Simulation summary

r2SCAN gives the (01-11) face of NiCuGa<sub>3</sub> (#156) (no spin) a γ<sub>surf</sub> of 1.09 J m⁻².